Computed values

HSE06 on r²SCAN geometries predicts that an In atom (bonded to 5 O; to 4 O without the defect; 2.63 Å from the defect) at interstitial H (charge -1; as H on metal; nearest metals Zn at 1.8 Å, In at 1.8 Å, In at 2.6 Å, In at 3.2 Å and Ga at 3.3 Å) in amorphous form of InGaZnO4 (remark: such values missed their lab check, which had only other elements; a learned potential made the glass; usually not the lowest form at this charge; includes a lasting rearrangement of the glass) has a ¹¹⁵In NQCC (C_Q) of -277 MHz.